HSE06 on r2SCAN geometries gives an In atom (bonded to 5 O at 2.05 to 2.64 Å) in amorphous InGaZnO4 of low density (5.24 g/cm³) (defect-free, quenched sample 4) (remark: such values missed their lab check, which had only other elements; a learned potential made the glass; the sign means little, as η is near 1) a ¹¹⁵In quadrupole coupling C_Q (eQV_zz/h) of -230 MHz.